First-principles data

Within r2SCAN meta-GGA, orthorhombic B2S3 (Cmcm) is found to have a magnetic moment of 0.00 μB per atom. Within r2SCAN+rVV10, monoclinic Au5Sn7 (C2/m) is found to have a magnetic moment of 0.00 μB per atom. triclinic ordered SiSe0.25S0.75 (P-1) was studied in r2SCAN+D4, where its magnetic moment equals 0.00 μB per atom. Within r2SCAN meta-GGA, trigonal Rb16K7InRh8Cl48 (P-3m1) is found to have a magnetic moment of 0.00 μB per atom. Within r2SCAN meta-GGA, orthorhombic Ag2SiTe2Se (Cmc2_1) is found to have a magnetic moment of 0.00 μB per atom. triclinic Zn16Si8O31S (P1) was studied in r2SCANh, where its magnetic moment equals 0.00 μB per atom. Within r2SCAN meta-GGA, monoclinic Y15VO16(O2)8 (Cm) (remark: the magnetic order is undecided) is found to have a magnetic moment of 0.04 μB per atom. trigonal YRu2O6 (P-31m) was studied in r2SCAN meta-GGA, where its magnetic moment equals 0.00 μB per atom. tetragonal ZrMn4Ni15 (P4/mmm) was studied in r2SCAN meta-GGA (remark: the magnetic order is undecided), where its magnetic moment equals 1.11 μB per atom. rhombohedral NaLuS2 (R-3m) was studied in r2SCAN+rVV10, where its magnetic moment equals 0.00 μB per atom. Within r2SCAN meta-GGA, orthorhombic HfZr2N (Cmc2_1) is found to have a magnetic moment of 0.00 μB per atom. monoclinic Y2CoSi2 (C2/m) was studied in r2SCAN meta-GGA (remark: the magnetic order is undecided), where its magnetic moment equals 0.26 μB per atom. Nd5AlSe4 (I4/m) was studied in r2SCAN+rVV10 (remark: 4f moments left out), where its magnetic moment equals 0.00 μB per atom. orthorhombic W3B (Cmcm) was studied in r2SCAN meta-GGA, where its magnetic moment equals 0.00 μB per atom. tetragonal Ag8Cd15Al8IrO32 (I-4) was studied in r2SCAN meta-GGA (remark: the magnetic order is undecided), where its magnetic moment equals 0.03 μB per atom. Within r2SCAN+rVV10, rhombohedral Li3Ag3Sn (R3m) is found to have a magnetic moment of 0.00 μB per atom.